DFT results

Within GGA-PBEsol, HoRh2B2C [I4/mmm] (remark: not the ground state) is found to have a cell length a of 3.741 Å, a c-axis length of 10.32 Å, a density of 9.303 g/cm³, an avg. NN distance rNN of 1.908 Å and a minimum distance between any two atoms of 1.493 Å.
Within r²SCAN, C_N (next to 6 In) in YIn₃N₄ [Pm3̄m] (x_C = 6.25%) is found to have a cell length a of 4.742 Å, an average of the 6 shortest interatomic distances from the doping site of 2.371 Å and a per-atom volume change ΔV/V0 of 0.608 %.
Ir_Ge in cristobalite-type GeO₂ [P4₁2₁2] (sublattice concentration 1/8) was studied in r²SCAN, where its cell length a equals 5.038 Å, its c-axis length equals 7.583 Å, its average of the 4 shortest interatomic distances from the doping site equals 1.895 Å and its per-atom volume change ΔV/V0 equals 6.132 %.
Within GGA-PBEsol, Al substituting for Co in Cr2Co [I4/mmm] (1 in 9) is found to have a cell length a of 2.409 Å, a c-axis length of 11.26 Å, an average of the 12 shortest interatomic distances from the doping site of 2.500 Å and a per-atom volume change ΔV/V0 of 1.298 %.